Computed values

When a surface Mo atom (bonded to O and 10 Mo, and to Cl of the adsorbate; 1.1 Å below the adsorbate-free surface's top heavy atom) beside reacted AlMe2Cl (split into CH3AlCl (on Mo and O) and CH3 (on Mo)) on Mo(110)-(2×1) with 0.5 ML of O in threefold hollow sites (coverage 0.89 × 10¹⁴ cm⁻²) is calculated with r2SCAN ΔSCF on r2SCAN+rVV10 geometries (remark: its lab check passed, but had no case like this; other products may be lower), the Fermi-referenced Mo 3d5/2 XPS binding energy calibrated to a single measured peak is 227.90 eV, the molybdenum 3d5/2 core-electron binding energy shift (ΔCEBE) from the same level in the substrate is 0.01 eV, the Mo 3d5/2 initial-state shift vs. the substrate line is 0.19 eV and the final-state contribution to the Mo 3d5/2 core-level shift relative to the substrate peak is -0.18 eV.